Calculated properties

compound & space group & case & theory & remark & result \\
\hline
HfO2 with the monoclinic P21/c structure, Gd acceptors on 12.5% of the cation sublattice, O-site vacancies (3.12%) providing charge compensation & - & +2% biaxial strain relative to the polar phase's (111) plane, lowest-energy orientation for this phase, one Hf28Gd4O62 SQS cell & LDA & not checked against measurements; 4f levels left out & calculated energy gap (counting any defect levels) 3.68 eV \\
wurtzite-type Al0.75Sc0.25N doped with calcium on 2.08% of the cation sites and oxygen on 2.08% of the anion sites & - & cell and ions relaxed to zero stress, single Al35Sc12CaN47O SQS cell & r²SCAN+rVV10 & this method missed its lab check & ordinary component of the high-frequency dielectric tensor, E ⊥ c 4.80; high-frequency relative permittivity ε∞ along c 4.98 \\
surface reaction Pt(CH2)(CH3)_ads → Pt(CH3)_ads + CH2_ads over Pt(111) & - & - & RPBE//rev-vdW-DF2 & - & energy barrier for the surface reaction from the adsorbed initial state 0.86 eV \\
Y-doped wurtzite Al0.75Sc0.25N with Y on 2.08% of cation sites & - & cell and ions relaxed to zero stress, single Al35Sc12YN48 SQS cell & GGA-PBEsol & the same calculation in r2SCAN+rVV10 missed its lab check & k_t² 17.8 % \\
adlayer of tmeda on Ni(111) & - & 0.85 nm² cell, tmeda: tetramethylethylenediamine & RPBE//rev-vdW-DF2 & not checked against measurements & ΔE_ads per adsorbate (mean, 1.2 nm^-2, negative = exothermic) 0.47 eV; ΔE_ads per adsorbate (mean, 2.4 nm^-2, negative = exothermic) 0.64 eV \\
gaseous PdF2⁺ & - & quartet, cation of: palladium difluoride & ωB97X-D3(BJ) & a ground state's spin is unsure & harmonic vibrational wavenumber (mode 1 of 4, in increasing order) 94 cm-1; harmonic vibrational wavenumber (mode 2 of 4, in increasing order) 97 cm-1; harmonic vibrational wavenumber (mode 3 of 4, in increasing order) 691 cm-1; harmonic vibrational wavenumber (mode 4 of 4, in increasing order) 797 cm-1 \\
V_O in amorphous In-Ga-Zn-O (In:Ga:Zn = 1:3:2 at. ratio) & - & 168-atom supercell, sample 2 & HSE06 & a learned potential made the glass; not checked against measurements & effective long-range hopping barrier with the deepest site as energy zero, charge +2 1.95 eV \\
bare Cu(111) surface & - & ordered monolayer of the phosphonic acid C10H6F17O3P (R-PO(OH)2 → RPO3* + H2, R = 1H,1H,2H,2H-perfluorodecyl), 3.04 × 10¹⁴ molecules/cm², 1 per cell & rev-vdW-DF2 & this kind of calculation missed its lab check; such tilts were far too large & chain tilt angle from the surface normal 42 degrees \\
dissociation of adsorbed SiH3Cl into adsorbed SiH2Cl and H on Mo/Si-terminated tetragonal MoSi2(110) & - & - & RPBE//rev-vdW-DF2 & it probably has a faster way to split & energy barrier for the surface reaction from the adsorbed initial state 0.11 eV; saddle-point energy with respect to the gaseous reactant -0.59 eV \\
wurtzite ZnO with Ca on 33.3% of the cation sites & - & stress-free, one quasi-random Zn32Ca16O48 cell & GGA-PBEsol & not checked against measurements & k_t² 21.7 % \\
gaseous Al(OAc)2⁻ & - & singlet, rearranged, anion of: bis(acetato)aluminium & ωB97X-D3(BJ) & - & zero-point energy correction 2.796 eV \\
monoclinic ZnGaInO4 & P2/m & Se(O), Ga and Zn ordered in rows, charge +4, on the O site with 1 Ga at 1.94 Å and 3 In at 2.21 to 2.23 Å, atom: In with 5 O at 2.05 to 2.30 Å, 1 Se at 2.52 Å, 1 Zn at 2.97 Å and 1 Ga at 3.00 Å, 2.5 Å from the defect & PBEsol ΔSCF on r²SCAN geometries & such values missed their lab check, which had only other elements & In 3d core-level shift relative to the same site in the perfect crystal 1.35 eV; ΔEB(In 3d) relative to the perfect-crystal In site average 1.32 eV \\
CH3NCH* dissociation to CH3N* + CH* on Al3Ta(110)-Al & - & - & harmonic transition-state theory on optB88-vdW//rev-vdW-DF2 & the same calculation in rev-vdW-DF2 missed its lab check on barriers & log10 of the forward rate coefficient in s⁻¹ at 200 °C 3.2; log10 of the forward rate coefficient in s⁻¹ at 300 °C 4.9; log10 of the forward rate coefficient in s⁻¹ at 400 °C 6.1; log10(k_rev/s⁻¹) at 300 °C, per site at unit coverages -1.3 \\
the reaction CHC(C)C* → CHCC* + C* on Ru(10-15) & - & - & harmonic transition-state theory on r²SCAN+rVV10//rev-vdW-DF2 & the same calculation in rev-vdW-DF2 missed its lab check on barriers & log10 of the forward rate coefficient in s⁻¹ at 200 °C 6.5; log10 of the forward rate coefficient in s⁻¹ at 300 °C 7.8; log10 of the forward rate coefficient in s⁻¹ at 400 °C 8.6; log10(k_rev/s⁻¹) at 300 °C, per site at unit coverages -4.2 \\
amorphous In-Ga-Zn oxide (In:Ga:Zn = 1:1:4) & - & O atom (bonded to 4 Zn; 3.43 Å from the defect) at interstitial H (charge +1; as a hydroxyl; nearest metals Zn at 2.3 Å, Zn at 2.4 Å, Zn at 2.4 Å, In at 2.5 Å and Zn at 2.6 Å) & HSE06 on r²SCAN geometries & such values missed their lab check; a learned potential made the glass; includes a lasting rearrangement of the glass & ¹⁷O quadrupolar coupling constant C_Q 2.15 MHz \\
the aqueous reaction H3PO4 + Zn(OH)(OZn(OH)(H2O)2)(H2O)2 → Zn(OH)(OP(O)(OH)2)(H2O)2 + Zn(OH)2(H2O)2 & - & undissociated molecules at 1 mol/L in pure water, no explicit solvent & DLPNO-CCSD(T)/CBS//B3LYP-D4 plus ωB97M-V/SMD solvation & checked against only a few measurements & change in Gibbs energy on reaction at 25 °C -26.8 kJ mol⁻¹ \\
non-crystalline SiO2 with 4.1 surface OH groups per square nanometer & - & tricarbonyl(trimethylenemethane)ruthenium adsorbed on a full inhibitor layer of tris(dimethylamino)(methyl)silane (bound by SiMe(NMe2)3 + H* → SiC5H15N2* + C2H7N; 1.4 per nm²), slab cell with a surface area of 1.45 nm² & HSE06-D3(BJ)//r²SCAN+rVV10 & not checked against measurements; one patch of a glass that a learned potential made; the slab has a lower form & adsorption energy for molecular (undissociated) adsorption, negative if favourable -0.69 eV \\
the first intermediate in the aqueous cleavage of the Sn-O bond of Sn(OH)3-OSi(OH)3 (a cluster model of a silicate of Sn) by H2O2 (keeping its O-O bond) & - & 3 further explicit waters, etchant at 1 mol/L, a path on which the metal first binds the new group; at this point: with the bond whole and a new group other than water on the metal & ωB97M-V/SMD//B3LYP-D4 & - & Wiberg bond index (WBI) for the Sn-O bond to the departing group 0.54; IAO net charge q(Sn) of the central atom 1.95 e; intrinsic atomic orbital (IAO) charge of the departing oxygen -1.05 e \\
second intermediate in the aqueous cleavage of the Si-Ge bond of SiH(GeH3)(SiH3)-GeH3 (a cluster model of SiGe) by F⁻ & - & 3 further explicit waters, etchant at 1 mol/L, associative path; at this point: with the bond broken and a new group on the center & B3LYP-D4/C-PCM & - & silicon–germanium separation along the bond to the leaving group 3.576 Å; Si-F bond length (entering group) 1.692 Å; angle between the newly formed bond and the leaving-group bond 166 degrees \\
beta-Si3N4 & - & (P(Si) + O(N)) complex, charge -2, on the N site with 3 Si at 1.73 Å, atom: P with 2 N at 1.79 to 1.80 Å and 1 Si at 2.22 Å, part of the defect & PBEsol ΔSCF on r²SCAN geometries & such values missed their lab check, which had only other elements & P 2p core-level shift with respect to P_Si in the +1 charge state -6.13 eV \\
aqueous conversion of [MoO2(C9H6NO)(OH)(H2O)] (distorted octahedral, singlet, ligand bound by 1 phenolic O and 1 ring N) to [MoO2(C9H6NO)(OH)] (trigonal bipyramidal, singlet, ligand bound by 1 phenolic O and 1 ring N) & - & balanced by liquid water; ligand, in any protonation state: 8-hydroxyquinolinate & LC-ωPBE-D3(BJ)/SMD//B3LYP-D4 with no outer waters & not checked against measurements & standard Gibbs energy change (ΔG°, 25 °C) -2.6 kJ mol⁻¹ \\
Si(NCO)4 adsorbed on hydroxylated α-Al2O3(0001), with 15.3 bridging OH per nm² & - & coverage 0.73 per nm², intact & RPBE-D3//r²SCAN+rVV10 & not checked against measurements & adsorption energy, negative when adsorption is favourable -0.94 eV \\
Si-Ge bond breaking by HF(aq) in SiGe modeled as a Si(GeH3)2F-GeH3 cluster & - & associative attack at 1 molar etchant, with 3 more water molecules included explicitly & ωB97M-V/C-PCM//B3LYP-D4 & this method missed its lab check; the change with temperature is unreliable; ωB97M-V's barriers for Ge and SiGe are far above those from measured etch rates & log10 of the per-bond transition state theory rate in s⁻¹ at 80 °C in 1 M etchant -2.1 \\
tetragonal TiPbO3 & P4mm & Ru(Ti) & r²SCAN with HSE06 band edges & less sure for a partly filled d or f shell; the host's gap is unsure & (0/+) donor level above the valence band 1.33 eV; (0/+) donor level below the conduction band 1.73 eV \\
self-trapped holes (a peroxide at charge +2) in amorphous In-Ga-Zn oxide (In:Ga:Zn = 2:1:1) & - & on atoms within a few Å of an O site at the top of the valence band, originally bonded to Zn at 1.98 Å, In at 2.15 Å, In at 2.17 Å, In at 2.32 Å, Fermi level at the conduction band minimum, against the perfect film & DD-PBE0 & a learned potential made the glass; not checked against measurements, and a related check on crystals missed; a single hole may be bound too weakly; one site in one model; a lower form of another sort isn't counted & E_form, charge state +1 2.09 eV \\
4H-SiC & P63mc & Mg(Si), at the k site of Si, total magnetic moment 2 μ_B for q = 0 and 1 μ_B for q = -1 & DD-r²SCAN & - & (−/0) acceptor level above the valence band 0.83 eV; (−/0) acceptor level below the conduction band 2.67 eV \\
Te(CF3)(g) + e⁻ → Te(g) + CF3⁻(g) & - & - & ωB97M-V//ωB97X-D3(BJ) & not checked against measurements & minimum energy thermochemically required for the reaction at 0 K 0.37 eV \\
aniline adsorbed on amorphous HfO2 with 6.7 F per nm² & - & molecular adsorption, coverage 0.84 nm⁻² & rev-vdW-DF2//r²SCAN+rVV10 & not checked against measurements; one small patch, and a learned potential made the glass; the surface is metastable, as it has a lower form & adsorption energy, negative when adsorption is favourable -1.33 eV \\
Cl loss from SiClI* to give SiI* and Cl* on Si-terminated C49-TiSi2(021) (a axis shortest, b axis longest) & - & - & r²SCAN+rVV10//rev-vdW-DF2 & the same calculation in rev-vdW-DF2 missed its lab check; the saddle has no imaginary mode on a rigid slab; the surface itself rearranges & energy barrier for the surface reaction from the adsorbed initial state 0.26 eV \\
single gold adatom on a suspended hexagonal SiO2 bilayer without defects & - & - & rev-vdW-DF2 on r²SCAN+rVV10 geometries & the same calculation in r2SCAN+rVV10 missed its lab check & binding strength at the deepest site, measured from the isolated atom (positive if bound) 0.34 eV; energy at the penetration transition state, referenced to the free atom 0.47 eV \\
monoclinic ZrO2(-111) fluorinated to 18.0 F atoms/nm² & - & surface Zr atom (bonded to 3 F and 4 O; 2.7 Å below the surface's top heavy atom; one of 3 alike) & r²SCAN on r²SCAN+rVV10 geometries & the surface is metastable, as it has a lower form & Bader effective charge of zirconium in the ground state 2.70 e; QTAIM charge of Zr in the presence of the core hole, including the hole's charge 2.78 e \\
aqueous half-reaction [Mn(OH)3(H2O)3] + H⁺ + e⁻ ⇌ [Mn(OH)2(H2O)3] + H2O & - & - & r²SCAN-D4/SMD//B3LYP-D4 with no outer waters & the same calculation in ωB97M-V/SMD missed its lab check; the method's mean absolute error on like measurements is 0.26 V & E°_red (vs. SHE) 0.04 V \\